DFT results

crystal, space group, case, theory, remark, r2SCAN superconducting transition temperature at a doping of 0.05 electrons per atom [K], "Tc (anisotropic, r2SCAN, 0.05 e⁻/atom doping) [K]", e-ph coupling parameter for 0.05 excess electrons per atom using the r²SCAN functional, logarithmic average phonon frequency ω_log at a doping of 0.05 electrons per atom in r2SCAN [meV]
BiSbTeSe2, R3m, "carriers: electrons, per-atom: 0.05", DFT (r2SCAN), the doped crystal may be unstable, 1.2, 1.2, 0.56, 7.0
Ag2O3 (silver sesquioxide), #43, "carriers: electrons, per-atom: 0.05", DFT (r2SCAN), -, 0.4, 0.5, 0.34, 30.2
SbSiTe3, #148, "carriers: electrons, per-atom: 0.05", DFT (r2SCAN), -, 9.8, 10.1, 1.58, 6.1
4H-stannic sulfide, -, "carriers: electrons, per-atom: 0.05", DFT (r2SCAN), -, 7.3, 7.5, 0.67, 21.2
Sr3As4, #43, "carriers: electrons, per-atom: 0.05", DFT (r2SCAN), -, 2.8, 3.1, 0.60, 11.4
InBiTe, #62, "carriers: electrons, per-atom: 0.05", DFT (r2SCAN), -, 3.4, 3.7, 0.91, 5.1